{"formula": "IrWO4", "sg": "I41md", "xc": "TPSS", "remark": "doubtful: it includes the strain energy of another functional's geometry", "enthalpy of formation [eV/atom]": -1.3}